Calculated properties

| formula | symmetry | functional | result |
|---|---|---|---|
| LaAgGa | #44 | DFT (r2SCAN) | mean Bader basin volume V_Bader of La 23.4 Å³; mean Bader basin volume V_Bader of Ag 24.7 Å³; mean Bader basin volume V_Bader of Ga 22.6 Å³ |
| TlZrS2Cl | #11 | r2SCAN+rVV10 | mean Bader basin volume V_Bader of Tl 29.1 Å³; mean Bader basin volume V_Bader of Zr 12.3 Å³; mean Bader basin volume V_Bader of S 27.8 Å³; mean Bader basin volume V_Bader of Cl 31.0 Å³ |
| Fr2Fe3S4 | #72 | r2SCAN+rVV10 | mean Bader basin volume V_Bader of Fr 36.4 Å³; mean Bader basin volume V_Bader of Fe 12.7 Å³; mean Bader basin volume V_Bader of S 28.2 Å³ |
| CsV2TeO8 | P-3 | DFT (r2SCAN) | mean Bader basin volume V_Bader of Cs 36.2 Å³; mean Bader basin volume V_Bader of V 8.0 Å³; mean Bader basin volume V_Bader of Te 9.8 Å³; mean Bader basin volume V_Bader of O 17.4 Å³ |
| Al5P3S3 | #25 | DFT (r2SCAN) | mean Bader basin volume V_Bader of Al 5.9 Å³; mean Bader basin volume V_Bader of P 34.4 Å³; mean Bader basin volume V_Bader of S 34.0 Å³ |
| SrGeP2 | #122 | DFT (r2SCAN) | mean Bader basin volume V_Bader of Sr 20.2 Å³; mean Bader basin volume V_Bader of Ge 16.5 Å³; mean Bader basin volume V_Bader of P 30.3 Å³ |
| Tb2FeSi2 | C2/m | DFT (r2SCAN) | mean Bader basin volume V_Bader of Tb 18.0 Å³; mean Bader basin volume V_Bader of Fe 15.8 Å³; mean Bader basin volume V_Bader of Si 23.0 Å³ |
| C2H10Ce2F10N2 | #15 | r2SCAN+rVV10 | mean Bader basin volume V_Bader of N 12.6 Å³; mean Bader basin volume V_Bader of H 3.4 Å³; mean Bader basin volume V_Bader of Ce 13.8 Å³; mean Bader basin volume V_Bader of C 7.6 Å³; mean Bader basin volume V_Bader of F 13.5 Å³ |